DFT results

* the gas-phase reaction Si(OCH3)3(CH2CH2CH3) + B(OH)(OSiH3)2 → Si(OCH3)2(CH2CH2CH3)(OB(OSiH3)2) + CH3OH, second reactant: a molecular model of boron's hydroxyl; surface modeled: silica: ωB97X-D3(BJ) length of the reacting Si–O bond in the first reactant 1.64 Å, MBO of the reacting Si–O bond in reactant 1 1.21, Hirshfeld charge of Si in the first reactant 0.51 e, H–O interatomic distance for the bond undergoing reaction in the second reactant 0.96 Å, Mayer bond order (MBO) of the reactive H–O bond in the second reactant 0.91
* second intermediate in the aqueous cleavage of the Si-O bond of SiF3-OSiF3 (a cluster model of SiO2) by F⁻, 3 further explicit waters, etchant at 1 mol/L, associative path; at this point: adduct: B3LYP-D4/C-PCM Si(central)–O(leaving) bond length 1.752 Å
* second intermediate in the aqueous cleavage of the Si-O bond of SiF3-OSi(OH)3 (a cluster model of SiO2) by NH2OH (by its O), 3 further explicit waters, etchant at 1 mol/L, associative path; at this point: adduct: B3LYP-D4/C-PCM Si(central)–O(leaving) bond length 1.719 Å
* intermediate in the aqueous cleavage of the Si-O bond of Si(OSiH3)2F-OSiH3 (a cluster model of SiO2) by OH⁻ with N(CH3)4⁺, 3 further explicit waters, etchant at 1 mol/L, its parts already together, associative path; at this point: adduct: B3LYP-D4/C-PCM Si(central)–O(leaving) bond length 1.743 Å
* second transition state in the aqueous cleavage of the Si-O bond of Si(CH3)3-OSiH3 (a cluster model of a low-k organosilicate) by H2O2 (keeping its O-O bond), 3 further explicit waters, etchant at 1 mol/L, associative path; at this point: Si-O breaks and 2 H transfers: B3LYP-D4/C-PCM Si(central)–O(leaving) bond length 1.914 Å, imaginary frequency (absolute value) 490 cm⁻¹
* second intermediate in the aqueous cleavage of the Si-O bond of Si(OH)F2-OSi(OH)3 (a cluster model of SiO2) by HF2⁻ with NH4⁺, 3 further explicit waters, etchant at 1 mol/L, its parts already together, associative path; at this point: adduct: B3LYP-D4/C-PCM Si(central)–O(leaving) bond length 1.720 Å
* the first transition state in the aqueous cleavage of the Si-O bond of Si(OH)3-OTi(OH)3 (a cluster model of a silicate of Ti) by acid hydrolysis with H3O⁺, 3 further explicit waters, etchant at 1 mol/L, associative path; at this point: Si-O forms: B3LYP-D4/C-PCM Si(central)–O(leaving) bond length 1.641 Å, imaginary frequency (absolute value) 146 cm⁻¹, internuclear distance of the nascent Si–O bond 2.261 Å, bond angle between the attacking and departing groups 84 °
* the intermediate in the aqueous cleavage of the Si-O bond of Si(OH)2-O in the ring Si(OH)2O(SiH2O)4 (a cluster model of SiO2) by HF, 3 further explicit waters, etchant at 1 mol/L, associative path; at this point: adduct: B3LYP-D4/C-PCM Si(central)–O(leaving) bond length 1.775 Å, Si–F bond distance (new bond) 1.739 Å, bond angle between the newly attached and departing groups 179 °
* the third intermediate in the aqueous cleavage of the Si-O bond of Si(NH2)2(OH)-OSiH3 (a cluster model of silicon oxynitride) by HF, 3 further explicit waters, etchant at 1 mol/L, associative path; at this point: adduct: B3LYP-D4/C-PCM Si(central)–O(leaving) bond length 1.655 Å
* intermediate in the aqueous cleavage of the Si-O bond of Si(OH)3-OHf(OH)3 (a cluster model of a silicate of Hf) by HF2⁻, 3 further explicit waters, etchant at 1 mol/L, associative path; at this point: adduct: B3LYP-D4/C-PCM Si(central)–O(leaving) bond length 1.892 Å, Si–F bond distance (new bond) 1.716 Å, bond angle between the newly attached and departing groups 176 °
* the transition state of the gas-phase reaction Si(CH3)3(OCH3) + Si(OH)(CH3)(OSiH3)2 → Si(CH3)(OSiH3)2(OSi(CH3)3) + CH3OH, singlet path; second reactant: a molecular model of a silanol beside a methyl; surface modeled: a low-k organosilicate: ωB97X-D3(BJ) distance between the Si and O atoms of the bond being broken 1.88 Å, breaking-bond Si-O MBO 0.68, distance between the H and O atoms of the bond being broken 1.41 Å, breaking-bond H-O MBO 0.22, distance between the Si and O atoms of the bond being made 2.05 Å, Mayer bond order (MBO) of the Si–O bond being formed 0.52
* pre-reaction complex in the gas-phase reaction of Si(OCH3)3(CH2CH2CH3) with cyclo[OSiH2OSiH2OSiH2OSiH2] to give Si(OCH3)2(CH2CH2CH3)(OSiH2OSiH2OSiH2OSiH2OCH3), singlet; second reactant: a molecular model of a siloxane ring of four Si; surface modeled: silica: ωB97X-D3(BJ) Si-O distance (shorter bond that the reaction breaks) 1.63 Å, Si-O Mayer bond order (shorter bond that the reaction breaks) 1.12, Si-O distance (longer bond that the reaction breaks) 1.65 Å, Si-O Mayer bond order (longer bond that the reaction breaks) 1.11, Si–O distance for the shorter bond formed in the reaction 3.05 Å, Mayer bond order (MBO) of the shorter Si–O bond made in the reaction 0.02
* second transition state in the aqueous cleavage of the Si-O bond of Si(OH)2F-OSi(OH)3 (a cluster model of SiO2) by NH2OH (by its O), 3 further explicit waters, etchant at 1 mol/L, associative path; at this point: 3 H transfers: B3LYP-D4/C-PCM Si(central)–O(leaving) bond length 1.867 Å, imaginary frequency (absolute value) 505 cm⁻¹
* first transition state in the aqueous cleavage of the Si-O bond of SiF3-OSiH3 (a cluster model of SiO2) by HF with H3PO4, 3 further explicit waters, etchant at 1 mol/L, its parts already together, associative path; at this point: Si-F forms and H transfer: B3LYP-D4/C-PCM Si(central)–O(leaving) bond length 1.580 Å, imaginary frequency (absolute value) 107 cm⁻¹, internuclear distance of the nascent Si–F bond 2.749 Å, bond angle between the attacking and departing groups 76 °
* third transition state in the aqueous cleavage of the Si-O bond of Si(OSiH3)2F-OSiH3 (a cluster model of SiO2) by water (helped by H3PO4), 3 further explicit waters, etchant at 1 mol/L, associative path; at this point: H transfer: B3LYP-D4/C-PCM Si(central)–O(leaving) bond length 1.838 Å, imaginary frequency (absolute value) 560 cm⁻¹
* the first transition state in the aqueous cleavage of the Si-O bond of Si(CH3)3-OSiH3 (a cluster model of a low-k organosilicate) by NH2O⁻, 3 further explicit waters, etchant at 1 mol/L, associative path; at this point: Si-O forms: B3LYP-D4/C-PCM Si(central)–O(leaving) bond length 1.745 Å, imaginary frequency (absolute value) 74 cm⁻¹, internuclear distance of the nascent Si–O bond 2.429 Å, bond angle between the attacking and departing groups 178 °
* first intermediate in the aqueous cleavage of the Si-O bond of Si(OH)2-O in the ring Si(OH)2O(Si(OH)2O) (a cluster model of strained SiO2) by water (helped by H3PO4), 3 further explicit waters, etchant at 1 mol/L, associative path; at this point: adduct: B3LYP-D4/C-PCM Si(central)–O(leaving) bond length 1.714 Å
* intermediate in the aqueous cleavage of the Si-O bond of Si(OSiH3)2(CH3)-OSiH3 (a cluster model of a low-k organosilicate) by water (helped by H2SO4), 3 further explicit waters, etchant at 1 mol/L, its parts already together, associative path; at this point: adduct: B3LYP-D4/C-PCM Si(central)–O(leaving) bond length 2.006 Å
* third intermediate in the aqueous cleavage of the Si-O bond of Si(OSiH3)2F-OSiH3 (a cluster model of SiO2) by water (helped by H3PO4), 3 further explicit waters, etchant at 1 mol/L, associative path; at this point: adduct: B3LYP-D4/C-PCM Si(central)–O(leaving) bond length 1.920 Å
* first intermediate in the aqueous cleavage of the Si-O bond of Si(OH)3-OH by NH3, 3 further explicit waters, etchant at 1 mol/L, associative path; at this point: adduct: B3LYP-D4/C-PCM Si(central)–O(leaving) bond length 1.754 Å, Si–N bond distance (new bond) 1.988 Å, bond angle between the newly attached and departing groups 177 °
* the second transition state in the aqueous cleavage of the Si-O bond of Si(OH)2F-OH by HF with H3O⁺, 3 further explicit waters, etchant at 1 mol/L, its parts already together, associative path; at this point: H transfer: B3LYP-D4/C-PCM Si(central)–O(leaving) bond length 1.795 Å, imaginary frequency (absolute value) 509 cm⁻¹
* first transition state in the aqueous cleavage of the Si-O bond of Si(OH)3-OSi(OH)3 (a cluster model of SiO2) by water (helped by F⁻), 3 further explicit waters, etchant at 1 mol/L, associative path; at this point: Si-O forms and H transfer: B3LYP-D4/C-PCM Si(central)–O(leaving) bond length 1.667 Å, imaginary frequency (absolute value) 429 cm⁻¹, internuclear distance of the nascent Si–O bond 1.845 Å, bond angle between the attacking and departing groups 86 °
* second intermediate in the aqueous cleavage of the Si-O bond of SiF3-OB(OH)2 (a cluster model of borosilicate glass) by water, 3 further explicit waters, in pure water, associative path; at this point: adduct: B3LYP-D4/C-PCM Si(central)–O(leaving) bond length 1.659 Å
* first transition state in the aqueous cleavage of the Si-O bond of Si(OH)3-OPO(OH)2 (a cluster model of phosphosilicate glass) by H3PO4, 3 further explicit waters, etchant at 1 mol/L, associative path; at this point: Si-O forms: B3LYP-D4/C-PCM Si(central)–O(leaving) bond length 1.658 Å, imaginary frequency (absolute value) 112 cm⁻¹, internuclear distance of the nascent Si–O bond 2.205 Å, bond angle between the attacking and departing groups 83 °
* the intermediate in the aqueous cleavage of the Si-O bond of Si(OH)3-OSiH3 (a cluster model of SiO2) by NH3, 3 further explicit waters, etchant at 1 mol/L, associative path; at this point: adduct: B3LYP-D4/C-PCM Si(central)–O(leaving) bond length 1.727 Å, Si–N bond distance (new bond) 2.012 Å, bond angle between the newly attached and departing groups 176 °
* fourth transition state in the aqueous cleavage of the Si-O bond of Si(NHSiH3)2(OH)-OSiH3 (a cluster model of silicon oxynitride) by acid hydrolysis with H3O⁺, 3 further explicit waters, etchant at 1 mol/L, associative path; at this point: 2 H transfers: B3LYP-D4/C-PCM Si(central)–O(leaving) bond length 1.836 Å, imaginary frequency (absolute value) 520 cm⁻¹
* third intermediate in the aqueous cleavage of the Si-O bond of SiF3-OSi(OSiH3)3 (a cluster model of SiO2) by HF2⁻, 3 further explicit waters, etchant at 1 mol/L, associative path; at this point: adduct: B3LYP-D4/C-PCM Si(central)–O(leaving) bond length 1.908 Å
* third intermediate in the aqueous cleavage of the Si-O bond of SiF3-OSi(OH)3 (a cluster model of SiO2) by acid hydrolysis with H3O⁺, 3 further explicit waters, etchant at 1 mol/L, associative path; at this point: adduct: B3LYP-D4/C-PCM Si(central)–O(leaving) bond length 1.905 Å
* the first transition state in the aqueous cleavage of the Si-O bond of Si(C3H7)(OH)2-OSiH3 (a cluster model of a low-k film or a silane's monolayer) by water (helped by H3PO4), 3 further explicit waters, etchant at 1 mol/L, associative path; at this point: Si-O forms: B3LYP-D4/C-PCM Si(central)–O(leaving) bond length 1.733 Å, imaginary frequency (absolute value) 65 cm⁻¹, internuclear distance of the nascent Si–O bond 2.202 Å, bond angle between the attacking and departing groups 170 °
* the third transition state in the aqueous cleavage of the Si-O bond of SiF3-OSiH3 (a cluster model of SiO2) by water (helped by NH3), 3 further explicit waters, etchant at 1 mol/L, associative path; at this point: Si-O forms: B3LYP-D4/C-PCM Si(central)–O(leaving) bond length 1.681 Å, imaginary frequency (absolute value) 74 cm⁻¹, internuclear distance of the nascent Si–O bond 2.696 Å, bond angle between the attacking and departing groups 176 °
* aqueous Si(OH)3-OAl(OH)3⁻, before the bond indicated by the dash is attacked: B3LYP-D4/C-PCM (remark: continuum solvation is poor at so high a charge) Si(central)–O(leaving) bond length 1.606 Å
* the intermediate in the aqueous cleavage of the Si-O bond of SiH2(SiH3)-OH (a cluster model of silicon) by HF2⁻, 3 further explicit waters, etchant at 1 mol/L, associative path; at this point: adduct: B3LYP-D4/C-PCM Si(central)–O(leaving) bond length 1.843 Å, Si–F bond distance (new bond) 1.847 Å, bond angle between the newly attached and departing groups 178 °